Calculated properties

## Al3 In1 P4 in P-43m, no. 215, Re incorporated on the Al sublattice, atomically ordered alloy
DD-RSH-CAM results
upper limit of the stable charge-state range: 2 e
lower limit of the stable charge states: -1 e

## gas-phase reaction HfCpCl3 + B(OH)(OSiH3)2 → Hf(OB(OSiH3)2)Cl3 + CpH, second reactant: a molecular model of boron's hydroxyl; surface modeled: silica
transition-state theory with Eckart tunneling on ωB97M-V//ωB97X-D3(BJ) results
remark: not checked against measurements; another of the model's groups binds in the highest saddle, which may lie too low; part of the path wasn't followed, so the barrier may be higher
log10(k∞/cm³ molecule⁻¹ s⁻¹) at 100 °C: -25.7
log10(k∞/cm³ molecule⁻¹ s⁻¹) at 200 °C: -23.9
log10(k∞/cm³ molecule⁻¹ s⁻¹) at 300 °C: -22.7
log10(k∞/cm³ molecule⁻¹ s⁻¹) at 400 °C: -21.8

## amorphous multicomponent oxide with In, Ga and Zn cations in a mole ratio of 2:3:1, O atom (bonded to 2 In and 1 Ga at 1.86 to 2.11 Å), quenched structure 6, no defects
r2SCAN meta-GGA results
remark: such values missed their lab check; a learned potential made the glass
¹⁷O quadrupole coupling C_Q (eQV_zz/h): 4.66 MHz
EFG asymmetry parameter η: 0.50

## amorphous In-Ga-Zn oxide (In:Ga:Zn = 1:4:1), O atom (bonded to 3 Ga; 2.95 Å from the defect) at interstitial H (charge +1; as a hydroxyl; nearest metals Ga at 2.4 Å, Ga at 2.4 Å, Ga at 2.8 Å, Zn at 2.9 Å and Ga at 3.0 Å)
LAK on r²SCAN geometries results
remark: such values missed their lab check; a learned potential made the glass
¹⁷O quadrupole coupling C_Q (eQV_zz/h): 6.33 MHz

## tetragonal (P42/nmc) HfO2 with Sr on 6.25% of the cation sites and W on 6.25% of the cation sites, stress-free, one quasi-random Hf28Sr2W2O64 cell
r2SCAN meta-GGA results
remark: the same calculation in r2SCAN+rVV10 missed its lab check; the tetragonal cell is distorted, and is tetragonal only on average
orientationally averaged static dielectric constant, clamped cell: 28.6
minimum principal static dielectric constant (clamped, constant strain): 24.8
intermediate principal component of the static permittivity tensor (clamped): 28.5
highest principal static relative permittivity at constant strain: 32.6

## H impurity in a Σ13 [001](510) symmetric tilt boundary of BCC W, interstitial occupancy, solute areal density of 1.3×10¹⁴ cm⁻²
PBEsol + Landauer transport results
remark: the same calculation in r2SCAN missed its lab check on pure metals' clean boundaries; may not be converged
solute-induced increase in specific grain boundary resistance: -0.045 fΩ m²
resistance-area product: 0.709 fΩ m²
R̄: 40.5 %
G/A (Landauer): 0.5717 ×10¹⁵ S/m²

## the reaction cyclo[CH2CH2CH2CHCH]* → cyclo[CH2CH2CHCHCH]* + H* on Rh(100)
rev-vdW-DF2 results
remark: not checked against measurements
reaction energy with each species adsorbed separately: -0.37 eV

## baddeleyite (ZrO2), Cr incorporated on the Zr sublattice, charge +1, spin 1/2, about C1 symmetry, nucleus: O with 1 Cr at 1.62 Å and 2 Zr at 2.43 to 2.58 Å, 1.62 Å from the atom with the most spin
PBEsol on HSE06 geometries results
¹⁷O hyperfine coupling (Axx + Ayy + Azz)/3: 5.08 MHz
¹⁷O dipolar hyperfine coupling T (A∥ = a_iso + 2T): -4.31 MHz
nuclear quadrupole coupling constant of ¹⁷O: 0.69 MHz
Voronoi spin population of the atom: -0.087 electrons

## aqueous half-reaction [Cu(C6H6NO6)(H2O)2]⁻ + e⁻ ⇌ [Cu(C6H6NO6)(H2O)]²⁻ + H2O, ligand, in any protonation state: nitrilotriacetate
ωB97M-V/C-PCM//B3LYP-D4 with no outer waters and a literature proton hydration energy results
remark: the same calculation in ωB97M-V/SMD missed its lab check
standard reduction potential E° versus the standard hydrogen electrode: -0.36 V

## CH3OH* on Ru(0001) with C5H5 preadsorbed at 1.3 nm⁻², simulation cell of 1.59 nm² in the surface plane
rev-vdW-DF2 results
remark: this method missed its lab check on clean surfaces; the clean surface's cell may differ in width
change in E_ads with respect to the pristine surface (positive = less strongly bound): 0.08 eV

## amorphous In-Ga-Zn oxide (In:Ga:Zn = 5:1:3), Zn atom (bonded to 4 O at 1.97 to 2.00 Å), defect-free, quenched sample 5
r2SCAN meta-GGA results
remark: such values missed their lab check; a learned potential made the glass; the sign means little, as η is near 1
⁶⁷Zn quadrupole coupling C_Q (eQV_zz/h): 17.4 MHz
EFG asymmetry parameter η: 0.98

## gaseous CoCl2(AsH3), name: (arsine)dichlorocobalt
binary-encounter-Bethe (BEB) theory on Hartree-Fock orbitals with an ωB97M-V threshold results
remark: not checked against measurements
total electron-impact ionization cross section at 10 eV: 0.00789 Å²
total electron-impact ionization cross section at 12 eV: 0.235 Å²

## silanol-terminated SiO2(101) in the α-cristobalite structure, αOH = 4.9 OH/nm² (single silanols only), reaction O-Cu(hfac)* + H2 → O-CuH* + Hhfac (co-reactant's ligand exchange; following O-H* + Cu(hfac)2 → O-Cu(hfac)* + Hhfac; the grafted Cu is bonded to one O of the surface), 1.63 nm² slab cell
rev-vdW-DF2//r²SCAN+rVV10 results
remark: not checked against measurements
adsorption energy before reaction, E(adsorbed) − E(separated): -0.09 eV
E(separated products) − E(separated reactants): 1.32 eV
reaction energy from separated reactants to adsorbed products, before desorption: 0.83 eV
desorption energy of the gas-phase product: 0.49 eV

## amorphous InGaO_x (In/Ga = 3/1), O atom (bonded to 1 In and 2 Ga; 3.76 Å from the defect) at interstitial H (charge -1; as a hydroxyl; nearest metals In at 2.5 Å, Ga at 2.7 Å, In at 2.8 Å, In at 2.8 Å and In at 3.1 Å)
r2SCAN meta-GGA results
remark: not checked against measurements; a learned potential made the glass; metals trap two of the electrons, and in HSE06 such forms are almost never as stable as charge +1; without the cell's charged background, about 0.2 eV higher per unit of positive charge; with the core hole its sign may differ
initial-state contribution to the O 1s binding energy shift from the average over O atoms in the defect-free film: -0.23 eV
initial-state contribution to the O 1s binding energy shift, referenced to the same atom with no defect present: 0.13 eV

## reaction AlH3(N(CH3)3)* → AlH2(N(CH3)3)* + H* on Al/Co-terminated CoAl(110) precovered with 6.6 CO per nm², simulation cell of 0.91 nm² in the surface plane
rev-vdW-DF2 results
remark: the saddle has no imaginary mode on a rigid slab
length of the breaking Al-H bond in the transition state: 3.50 Å
q_Bader(ads) at the TS: 0.46 e
zero-point energy correction to the forward activation energy: -0.05 eV

## Nb-doped 2H-MoS2 (P63/mmc) with 3.12% of Mo sites substituted (5.8×10²⁰ cm⁻³), bulk layered compound, periodic impurities in the neutral charge state, lattice vectors from r2SCAN+rVV10 before doping, SOC off
HSE06 on r²SCAN+rVV10 geometries results
remark: not checked against measurements
impurity potential seen by holes 0.48 eV from EV at a crystal momentum transfer of 0.57 Å⁻¹ (rms matrix element × V_cell): 110 eV Å³

## amorphous InZnO_x (In/Zn = 1/2), O atom (neighbours In at 2.06 Å (which has 3 O), In at 2.19 Å (6 O), In at 2.20 Å (6 O); 1.71 Å from the defect) at an O vacancy with two H 4.1 and 4.2 Å away (charge 0; as two H on metals; the missing O was bonded to 4 In; the metals nearest to the vacant site are In at 2.3 Å, In at 2.6 Å, In at 2.6 Å, In at 2.8 Å and Zn at 3.0 Å)
LAK ΔSCF on r²SCAN geometries results
remark: not checked against measurements; a learned potential made the glass
O 1s core-level binding energy shift relative to the O average in the defect-free film: -0.49 eV

## the product complex of the gas-phase reaction Hf(CH3)2Cp2 + Si(OH)3(Si(OH)3) → Hf(Si(OH)3)(CH3)Cp2 + Si(OH)3(CH3), singlet; second reactant: a molecular model of an oxygen vacancy, which is an Si-Si bond; surface modeled: silica
ωB97X-D3(BJ) results
Hf–C separation for the bond that undergoes scission in the reaction: 6.95 Å
Mayer bond order of the Hf–C bond broken in the reaction: 0.00
length of the Si-Si bond cleaved in the reaction: 4.08 Å
Mayer bond index of the scissile Si–Si bond: 0.00
Hf–Si distance (bond formed in the reaction): 2.71 Å
Mayer bond index of the Hf-Si bond that the reaction creates: 0.92

## alpha-Al2O3 in R-3c, no. 167, Si incorporated on the Al sublattice paired with Ca incorporated on the Al sublattice, charge +1, spin 1/2, about C1 symmetry, nucleus: Al with 6 O at 1.85 to 1.99 Å, 1.87 Å from the atom with the most spin
HSE06 hybrid DFT results
²⁷Al quadrupolar coupling constant: -1.34 MHz
EFG asymmetry parameter η: 0.70
Voronoi spin population of the atom: -0.004 electrons
s-orbital spin population in the atom's PAW sphere: -0.001 electrons
p-projected spin magnetization within the atom's PAW sphere: -0.003 electrons
d-orbital spin population in the atom's PAW sphere: -0.001 electrons

## amorphous InZnO_x (In/Zn = 5/1), O atom (bonded to 3 In and 1 Zn; 3.71 Å from the defect) at an O vacancy (charge +2; the missing O was bonded to 1 In and 2 Zn; nearest metals Zn at 2.0 Å, Zn at 2.1 Å, In at 2.3 Å, Zn at 3.2 Å and In at 3.6 Å)
r2SCAN meta-GGA results
remark: not checked against measurements; a learned potential made the glass; without the cell's charged background, about 0.2 eV higher per unit of positive charge; with the core hole its sign may differ
initial-state contribution to the O 1s binding energy shift from the average over O atoms in the defect-free film: 0.34 eV
initial-state contribution to the O 1s binding energy shift, referenced to the same atom with no defect present: 0.32 eV

## amorphous GaZnO_x (Ga/Zn = 2/1), O atom (bonded to 3 Ga; 3.63 Å from the defect) at interstitial H (charge +1; as a hydroxyl; nearest metals Ga at 2.4 Å, Ga at 2.6 Å, Zn at 2.6 Å, Ga at 2.6 Å and Zn at 3.2 Å)
HSE06 on r²SCAN geometries results
remark: such values missed their lab check; a learned potential made the glass; the sign means little, as η is near 1
¹⁷O quadrupole coupling C_Q (eQV_zz/h): -4.81 MHz

## amorphous Ga2O3, Ga atom (with a share of the trapped electrons; neighbours O at 1.89, 1.91 and 2.00 Å; nearest metal Ga at 2.54 Å; 1.4 Å from the defect) at an O vacancy (charge 0; the missing O was bonded to 3 Ga; nearest metals Ga at 1.4 Å, Ga at 1.7 Å, Ga at 2.3 Å, Ga at 3.0 Å and Ga at 3.6 Å)
HSE06 on r²SCAN geometries results
remark: such values missed their lab check; a learned potential made the glass
⁷¹Ga quadrupolar coupling constant C_Q: -24.9 MHz
EFG asymmetry parameter η: 0.80

## atomic H adsorbed on Al/Rh-terminated RhAl(110) precovered with 6.9 Cl per nm², 1.01 nm² cell
rev-vdW-DF2 results
remark: this method missed its lab check on clean surfaces
formation energy w.r.t. H2 gas: -0.31 eV
change in E_ads with respect to the pristine surface (positive = less strongly bound): 0.19 eV

## baddeleyite-type HfO2, Al incorporated on the Hf sublattice paired with Al incorporated on the Hf sublattice, net spin moment: 0 μB for charge 0, 1 μB for charge -1, metastable defect configuration for charge -1
HISS results
remark: one charge is never the lowest (negative U)
generalized coordinate change ΔQ, charge states 0/-1: 5.73 amu^½ Å
largest atom displacement on changing charge state, 0/-1: 0.64 Å